- copper(I) tetracyanoborate (CuBC4N4) (P-43m, No. 215), Nb(Cu) center, on 1 of 4 sublattice sites: r2SCAN (remark: doubtful: two programs disagree under PBEsol) substitutional energy 1.2 eV
- NiPd6Mn (P4/mmm, No. 123): r2SCAN largest local magnetic moment (spin contribution) 4.259 μB
- osmium ditelluride (OsTe2), (010) slab, ~13 Å thick: LDA workfunction 4.9 eV
- RhCoTe2Br2 (Pm, No. 6): HLE17 harmonic mean of the directional hole effective masses 1.614 m₀